Simulation summary

According to r2SCAN, Zn substituting for Al at the Σ3 (111)[1-10] symmetric tilt grain boundary in CsCl-type RuAl (1.62 solute atoms per nm²) has a closest Zn-Ru approach of 2.63 Å, a closest Zn-Al approach of 3.12 Å, a QTAIM (Bader) atomic charge of the Zn solute of 0.35 e and a Δδ_n (normal expansion, relative to clean GB) of 0.00 Å.